First-principles data

| Compound | Symmetry | Case | Method | Density of states within about 0.4 eV of the Fermi level [states/eV per atom] |
|---|---|---|---|---|
| Ti₃AuC (titanium gold carbide) | Pm3̄m, #221 | point defect O_C, 1 in 8 | PBEsol | 0.729 |